Computed values

Q: What does DFT-PBEsol give for orthorhombic Mo2 Nb1 Si6 [C222] (-1% (001) biaxial strain) (remark: without LO-TO splitting)?
A: The ω_max(Γ) is 425 1/cm.

Task: estimate the HSE06+D3(BJ) result for orthorhombic F3 P1 [Ama2] (under an applied pressure of 0.5 GPa) (remark: without LO-TO splitting).
Answer: ω_max(Γ) 867 1/cm

Q: What does DFT (LDA) give for 4H-Ag (uniaxially strained by +2.4% along [112̄0]) (remark: without LO-TO splitting)?
A: The ω_max(Γ) is 214 1/cm.

Task: estimate the DFT-PBEsol result for trigonal Pd2 Tl3 [P3̄m1] (-1.6% (101̄0) biaxial strain) (remark: without LO-TO splitting).
Answer: ω_max(Γ) 167 1/cm